* oxygen–gallium neutral-atom pair in isolation, lowest electronic state found, head-on collision, by centre-of-mass energy: scalar-relativistic LDA (remark: not checked against measurements) classical turning point at 1000 eV 0.393 Å, classical turning point at 3000 eV 0.2502 Å
* SiH₃N(CH₃)₂ adsorbate on (021)-oriented C49 TiSi₂ terminated by its Si plane (lattice constants a < c < b): rev-vdW-DF2 (remark: the surface itself rearranges) ΔE_ZPE upon adsorption 0.02 eV, net Bader charge of the adsorbate -0.88 e, work function change upon adsorption at one adsorbate per 1.36 nm² -0.83 eV, highest harmonic wavenumber of the adsorbate 3018 1/cm
* amorphous InGaZnO4 of low density (4.75 g/cm³), O atom (bonded to 2 Ga and 1 Zn; 3.78 Å from the defect) at an O vacancy holding two H (charge +2; as one H on metal and a hydroxyl; the missing O was bonded to 1 In and 3 Zn; nearest metals Zn at 1.9 Å, In at 1.9 Å, Zn at 2.0 Å, Zn at 3.1 Å and Zn at 3.2 Å): LAK on r2SCAN geometries (remark: such values missed their lab check; a learned potential made the glass) ¹⁷O C_Q 5.11 MHz
* wurtzite GaN in P63mc, N on Ga's site, net spin 1 μB at charge +3 and 0 μB at charge +2: HISS (remark: such values missed their lab check) vertical emission energy for radiative electron capture at charge state +3 2.54 eV, vertical photoionisation energy for hole release from charge state +3 1.51 eV
* gas-phase dissociation AlCl2(OiPr) → AlCl2 + OiPr: B2GP-PLYP-D3(BJ)//ωB97X-D3(BJ) (remark: not checked against measurements) 0 K bond dissociation energy 4.94 eV
* (0001) face of ruthenium with 25% of its hcp hollows filled by oxygen in a 2×2 superstructure, C atom (bonded to 3 H and C) of intact adsorbed BuOH, coverage 0.99 per nm²: r2SCAN+rVV10 smallest bonded C–H distance 1.09 Å, max. C-H bond distance 1.10 Å, d_C-C 1.52 Å, height above the topmost non-hydrogen atom of the adsorbate-free surface 2.8 Å
* TiN(111), with a full layer of O in the places of the next N, after adsorbing 19.4 F per nm², removal of one surface atom as TiF4(g), 0.93 nm² cell: rev-vdW-DF2//r2SCAN+rVV10 (remark: not checked against measurements; a rebuilt layer, which a real surface needn't reach; an upper bound) energy of removal at the most favourable site found, using surface ligands where any are needed 1.08 eV
* gas-phase dissociative electron attachment e⁻ + Sn(iPr)(NMe2) → Sn(NMe2) + iPr⁻: r2SCAN-D4//ωB97X-D3(BJ) (remark: not checked against measurements) thermodynamic energy threshold E_thr at 0 K 2.23 eV
* CH3C(CH3)NC(CH3)O adsorbed on Cu(111): detailed balance with unit sticking on r2SCAN+rVV10//rev-vdW-DF2 (remark: the same calculation in rev-vdW-DF2 missed its lab check on binding energies) desorption rate constant at 200 °C, log10(k/s⁻¹) 6.4, desorption rate constant at 300 °C, log10(k/s⁻¹) 8.7, desorption rate constant at 400 °C, log10(k/s⁻¹) 10.3
* free-standing ZrO₂ slab (parent phase: tetragonal P42/nmc, orientation: (112), cation layers: 8), indexed on a 3.6 × 3.6 × 5.2 Å cell, with 1 × (O added as a peroxide) on each face per 37 Å² cell: r2SCAN+rVV10 (remark: not checked against measurements) mean bond length in cation plane 1 from each surface, averaged over both sides 2.116 Å, mean bond length in cation plane 2 from each surface, averaged over both sides 2.154 Å, mean bond length in cation plane 3 from each surface, averaged over both sides 2.185 Å, mean bond length in cation plane 4 from each surface, averaged over both sides 2.143 Å
* gas-phase ligand-exchange reaction In(CH₃)₃ + SiH₂Cl₂ → In(CH₃)₂Cl + SiH₂ClCH₃: r2SCAN-D4//ωB97X-D3(BJ) (remark: not checked against measurements) reaction enthalpy ΔHr (298 K) -80.9 kJ/mol
* N(CH₃)₂ adsorbed on Mo(111), 1.2 nm² cell: rev-vdW-DF2 coverage-dependent average formation energy per adsorbate, θ = 5.8 nm⁻², relative to CH₄, NH₃ and H₂ in the gas phase 1.06 eV